crystal & symmetry & system & functional & remark & d$_{NN}$(Gd–O) at q = +1 [Å] & off-center displacement of Gd (charge state +1) [Å] & d$_{NN}$(Gd–O) at q = -1 [Å] & off-center displacement of Gd (charge state -1) [Å] \\
\hline
ZrHfO$_4$ & P-1, no. 2 & substitutional Gd on the Hf site (GdHf), an ordered alloy & DFT-HSE06 & this charge state isn't settled & 2.19 & 0.17 & 2.20 & 0.05 \\